First-principles data

Xe [Fm-3m] | rVV10 | calculated VBM–CBM gap 5.74 eV; vs experimental value: Xe (solid): band gap = 9.28 eV (ionization to conduction band bottom)
Fe4CoPd2Ni [I4/mmm], +1.2% biaxial strain in the (001) plane | PBEsol+DMFT | calculated VBM–CBM gap 0.00 eV
alpha-PbO [P4/nmm], +2% uniaxial strain along [100] | r²SCAN+rVV10 | calculated VBM–CBM gap 1.48 eV; vs experimental value: unstrained PbO (litharge (α, tetragonal), P4/nmm): band gap = 1.9 eV
As2 Ga2 N1 Sb1 [P3m1] | HSEsol | calculated VBM–CBM gap 0.00 eV